Simulation summary

Task: estimate the rev-vdW-DF2 result for Cl* on Si-terminated TaSi2(10-12) with N(CH3)2* preadsorbed at a coverage of 3.9 nm⁻² (simulation cell of 1.53 nm² in the surface plane).
Answer: net adsorbate charge (Bader partitioning of the electron density) -0.70 e, ΔΦ_ads -0.02 eV and highest harmonic wavenumber of the adsorbate 224 cm^-1